Calculated properties

K–Re pair (neutral atoms, isolated), lowest electronic state found, head-on collision, by centre-of-mass energy
functional: scalar-relativistic CCSD(T)
remark: not checked against measurements; lacks spin-orbit coupling, which matters here
minimum interatomic separation R_min in a collision at 3 eV: 2.058 Å
minimum interatomic separation R_min in a collision at 10 eV: 1.661 Å
minimum interatomic separation R_min in a collision at 30 eV: 1.380 Å
minimum interatomic separation R_min in a collision at 100 eV: 1.082 Å

amorphous In-Ga-Zn-O (In:Ga:Zn = 5:1:3), Zn atom (bonded to 4 O at 1.89 to 2.00 Å), defect-free, quenched sample 1
functional: LAK on r²SCAN geometries
remark: such values missed their lab check; a learned potential made the glass
⁶⁷Zn quadrupole coupling constant (C_Q): 21.6 MHz

SiC in F-43m, coherent twin boundary on (111), a rotation twin
functional: r²SCAN with an RPA correction
remark: not checked against measurements
planar fault energy: 4.9 mJ/m²

the Σ17 (410)[001] symmetric tilt grain boundary in bcc Ta
functional: PBEsol
remark: not checked against measurements
separation energy: 4.24 J/m^2

adsorbed CH3C(O)NC on Ru(10-15)
functional: rev-vdW-DF2
d(C–O) in the adsorbate: 1.30 Å

Nb(110) with its terrace covered by 4.9 Cl per nm², etch step *NbO + *Cl → NbOCl(g) (the Nb is an adatom, and takes Cl from the terrace), 1.23 nm² cell
functional: r²SCAN+rVV10
remark: the saddle may be that of another motion
ZPVE correction to the reaction barrier: -0.01 eV

bare Cu(111) slab, reaction SiMe3(NMe2) → SiMe3* + NMe2* (SiMe3(NMe2) = (dimethylamino)trimethylsilane), 0.88 nm² cell
functional: rev-vdW-DF2//r²SCAN+rVV10
remark: r2SCAN+rVV10 missed its lab check on barriers
activation barrier relative to the adsorbed state: 1.82 eV
E_TS relative to the separated reactants: 1.16 eV

7 atomic layers of N-terminated rocksalt TaN(111) between CsCl-type IrAl(110) leads, listed from the bottom up, matched at 8:12:8 surface cells, strained by up to 3.2%, each crystal's close-packed rows turned from the last one's by 7° then 7°
functional: RPBE
remark: the same calculation in r2SCAN missed its lab check; an idealized interface; a layer is distorted or partly rebuilt; a lower structure may exist
work of adhesion between TaN and upper IrAl: 0.91 J/m^2

CH3NCH2 adsorbed on the N/Ti-terminated TiN(100) surface
functional: rev-vdW-DF2
ΔZPVE on adsorption: 0.04 eV
net Bader charge of the adsorbate: -0.14 e
work function change upon adsorption at one adsorbate per 1.07 nm²: -0.45 eV
maximum harmonic vibrational wavenumber of the adsorbate: 3079 cm^-1

vacancy-compensated Zn-substituted B1-Al0.67Sc0.33N (dopant cation fraction 12.5%, 4.17% of N sites empty), stress-free, one quasi-random Al26Sc16Zn6N46 cell
functional: HSE06 on r²SCAN+rVV10 geometries
remark: the same calculation in r2SCAN+rVV10 missed its lab check
total energy relative to the wurtzite structure: 91.2 meV per formula unit

the reaction cyclo[C(CCH2)CCHCHCH]* → cyclo[C(C)CCHCHCH]* + CH2* on Ni/Si-terminated NiSi(111)
functional: harmonic transition-state theory on rev-vdW-DF2
remark: this method missed its lab check on barriers; the surface itself rearranges; the barrier may be too low, as DFT didn't follow the whole path
log10 of the backward rate constant in site⁻¹ s⁻¹ at 300 °C and unit coverages: 1.0

reaction Ir(acac)(CO)2(g) + 6 HCOOH(g) → Ir(s) + 13 CO(g) + 13/2 H2(g) + 3 H2O(g), acac: acetylacetonate
functional: ωB97M-V with measured sublimation enthalpies
remark: this method missed its lab check
ΔH_298K for the reaction: 8.50 eV

the reaction Al(iPr-amd)(CH3)* → Al(iPr-amd)* + CH3* on Al/Co-terminated CoAl(110), iPr-amd: N,N'-diisopropylacetamidinate
functional: r²SCAN+rVV10//rev-vdW-DF2
remark: the same calculation in rev-vdW-DF2 missed its lab check; no saddle, as the path falls straight to the products; the slab's lower magnetic state isn't used
top of the proposed energy profile, referenced to the adsorbed reactant: 0.00 eV

cubic caesium (Cs) in Im-3m, No. 229, r2SCAN structure
functional: r2SCAN
average Fermi velocity: 6.34 ×10⁵ m/s

an extra Cu atom in amorphous La2Hf2O7, charge 0, mean over cells
functional: r²SCAN+rVV10 on r²SCAN geometries
remark: not checked against measurements; a learned potential made the glass; charge or spin leaves the guest in some cells
energy barrier to migrate 10 Å from the most stable site: 1.44 eV

an isolated pair of neutral Ar and Co atoms, lowest electronic state found
functional: scalar-relativistic r²SCAN
highest occupied molecular orbital (HOMO) energy at r = 1.1 Å: -5.24 eV
highest occupied molecular orbital (HOMO) energy at r = 1.2 Å: -4.79 eV
highest occupied molecular orbital (HOMO) energy at r = 1.3 Å: -4.92 eV
highest occupied molecular orbital (HOMO) energy at r = 1.4 Å: -4.54 eV
highest occupied molecular orbital (HOMO) energy at r = 1.5 Å: -4.27 eV
highest occupied molecular orbital (HOMO) energy at r = 1.6 Å: -4.13 eV

polar orthorhombic (Pca21) ZrO2 with Y on 6.25% of the cation sites and F on 3.12% of the anion sites, stress-free, one quasi-random Zr30Y2O62F2 cell, uniform polarization reversal with oxygen crossing the cation planes, through Pbcm
functional: r²SCAN+rVV10
volume per cation site at the transition state: 33.47 Å3
computed band gap (at the transition state): 4.53 eV

dissociative electron attachment to gas-phase GeCl(NH2)2 producing GeCl(NH2)⁻ and NH2
functional: B2GP-PLYP-D3(BJ)//ωB97X-D3(BJ)
remark: not checked against measurements
thermochemical threshold at 0 K: 0.94 eV

gallium monoarsenide (GaAs), Ga vacancy, charge -2, spin 1/2, about C3v symmetry, nucleus: As with 4 Ga at 2.45 to 2.48 Å, 4.03 Å from the atom with the most spin, mean of 3 alike
functional: PBEsol on HSE06 geometries
remark: sensitive to the k-mesh; the isotropic part lacks core polarization; in a test radical the isotropic part was over 25% off the all-electron value
⁷⁵As isotropic hyperfine coupling constant a_iso: 22.2 MHz
⁷⁵As anisotropic HFCC (A∥ − A_iso)/2: 15.5 MHz

deposition of NbSi2(s) from NbCl5(g) and 13/4 SiH2Cl2(g), releasing 5/4 SiCl4(g) and 13/2 HCl(g)
functional: RPBE//rev-vdW-DF2
remark: this method missed its lab check, putting depositions too far uphill
electronic reaction energy ΔE_r: 2.89 eV
reaction free energy ΔG(T = 200 °C, p_i = 1 bar for each gas): 0.96 eV
reaction free energy ΔG(T = 300 °C, p_i = 1 bar for each gas): 0.58 eV
reaction free energy ΔG(T = 400 °C, p_i = 1 bar for each gas): 0.20 eV

gas-phase reaction Zn(C2H5)I → ZnHI + C2H4
functional: transition-state theory on ωB97M(2)//PBE0-D3(BJ) with Lindemann falloff
remark: the same calculation in ωB97M-V missed its lab check on main-group rates
log10 of the rate coefficient in s⁻¹ at 300 °C with N2 as bath gas at 100 Pa: -6.3

an adlayer of (CH3)3CN on Si-terminated hexagonal MoSi2(10-11), 1.07 nm² cell
functional: optB88-vdW//rev-vdW-DF2
remark: not checked against measurements
ΔE_f per adsorbate at θ = 0.9 nm⁻² (ref. CH4(g), NH3(g), H2(g)): 1.57 eV
ΔE_f per adsorbate at θ = 1.9 nm⁻² (ref. CH4(g), NH3(g), H2(g)): 1.64 eV
ΔE_f per adsorbate at θ = 2.8 nm⁻² (ref. CH4(g), NH3(g), H2(g)): 1.79 eV
ΔE_f per adsorbate at θ = 3.7 nm⁻² (ref. CH4(g), NH3(g), H2(g)): 1.98 eV

free-standing rock-salt (Fm-3m) GaN(100) slab with 4 cation layers, bare
functional: r²SCAN+rVV10
remark: not checked against measurements
surface energy γ (mean of both faces): 1.39 J/m^2
total energy with respect to the bulk wurtzite structure (space group P63mc): 1254.7 meV per cation
energy of the crystal that it was cut from relative to the bulk wurtzite (P63mc) phase: 867.8 meV per cation
magnitude of the vacuum-level step across the film: 0.00 eV

the gas-phase dissociative ionization e⁻ + BF(OH2) → B(OH2)⁺ + F + 2 e⁻
functional: CCSD(T)//ωB97X-D3(BJ)
remark: not checked against measurements; the neutral has a lower form
thermochemical threshold at 0 K: 13.81 eV

monoclinic gallia, Hg substituting for Ga, on the Ga site with 6 O neighbours at a mean 2.00 Å, net spin 2 μB at charge +1 and 1 μB at charge 0
functional: r2SCAN
remark: the host also self-traps holes; such energies were too low in their lab check
vertical hole photoionization energy of the defect in charge state +1: 1.26 eV

CaCd2 in Imma, r2SCAN structure, axes a < b < c
functional: r2SCAN
specific Sharvin conductance, (001) plane: 0.498 ×10¹⁵ S/m²
specific Sharvin conductance, (100) plane: 0.476 ×10¹⁵ S/m²
specific Sharvin conductance, (010) plane: 0.516 ×10¹⁵ S/m²
specific Sharvin conductance, (110) plane: 0.496 ×10¹⁵ S/m²
specific Sharvin conductance, (101) plane: 0.499 ×10¹⁵ S/m²
specific Sharvin conductance, (011) plane: 0.518 ×10¹⁵ S/m²

second intermediate in the aqueous cleavage of the Ge-Ge bond of GeH(GeH3)F-GeH3 (a cluster model of germanium) by OH⁻, 3 further explicit waters, etchant at 1 mol/L, associative path; at this point: with the bond broken and a new group on the center
functional: B3LYP-D4/C-PCM
Ge–Ge distance to the leaving group: 4.191 Å
d(Ge–O) of the new bond: 1.797 Å
bond angle between the newly attached and departing groups: 50 deg

amorphous Si3N4 with 4.3 NH2 and 4.3 NH per nm², carrying the product of Mo(CO)6 → Mo(CO)5* + CO, reaction Mo(CO)5* + H2 → Mo(CO)4(H2)* + CO, 1.16 nm² cell
functional: ωB97M-V//r²SCAN+rVV10
remark: not checked against measurements; its edge-sharing tetrahedra may be unusually reactive; one patch of a glass that a learned potential made; the slab has a lower form
reaction energy from the separated reactants to the adsorbed products: 0.57 eV
ΔE_rxn (separated reactants → separated products): 0.81 eV
product desorption energy: 0.24 eV

N on O's site in amorphous In-Zn oxide (In:Zn = 2:1), charge -1, as a nitride ion, with N bonded to Zn at 1.90 Å, Zn at 1.96 Å, In at 2.13 Å, In at 2.15 Å
functional: r2SCAN
remark: a learned potential made the glass; in a larger cell the conduction band may take its electrons
maximum harmonic wavenumber ν̃_max of the defect atoms, host held fixed: 689 cm^-1
Bader charge on that N atom: -1.51 e

(0001) surface of wurtzite CoO bearing 5.7 bridging OH groups per square nanometre, representing cobalt native oxide, reaction O-H* + HfCp(OMe)3 → O-Hf(OMe)3* + CpH (HfCp(OMe)3 = (cyclopentadienyl)trimethoxohafnium), 1.40 nm² cell
functional: rev-vdW-DF2//r²SCAN+rVV10
remark: r2SCAN+rVV10 missed its lab check on barriers; other bonds change too; this method nearly closes the oxide's gap
E_TS relative to the separated reactants: -1.13 eV

ionizing collision of an electron with a free SOBr molecule producing SBr + O⁺ + 2e
functional: PBE0-D3(BJ)//ωB97X-D3(BJ)
remark: not checked against measurements
thermochemical threshold at 0 K: 18.51 eV

bare W(110) slab, tetrakis(dimethylamido)hafnium adsorbed on a full inhibitor layer of 1,3-diisopropylimidazol-2-ylidene (bound by IiPr → C9H15N2* + ½ H2; 1.3 per nm²), less one molecule per cell,, 1.48 nm² cell, gas at 10 Pa
functional: transition-state theory on optB88-vdW//r²SCAN+rVV10
remark: not checked against measurements; its electronic state is in doubt; with estimated vibrations
base-10 logarithm of the equilibrium fractional coverage of the intact adsorbate at 250 °C, without reactions: 0.0